| formula | system | functional | remark | result |
|---|---|---|---|---|
| O interstitial near the amorphous Al₂O₃/amorphous In₃GaZn₂O₈ interface | in a-In₃GaZn₂O₈ 7.3 Å from interface 2, nearest neighbours 1 In + 1 O + 1 Zn when q = +2, 2 In + 2 Zn when q = -2 | r2SCAN meta-GGA | one site in one model; one charge is only metastable; the glass itself may hold the carrier; not converged with the cell's size; the same calculation in HSE06 missed its lab check | E_t − E_v (+2/+1), a-In₃GaZn₂O₈ -0.05 eV |
| interstitial O near the interface of amorphous HfO2 on amorphous In3GaZn2O8 | 4.3 Å into the amorphous In3GaZn2O8 from interface 2, bonded to 1 In + 2 O at charge +2, bonded to 3 In + 1 Zn at charge -2 | HISS | one site in one model; includes a wider rearrangement of the stack; not converged with the cell's size; the same calculation in HSE06 missed its lab check | E_t − E_v (0/-2), a-In₃GaZn₂O₈ 1.79 eV |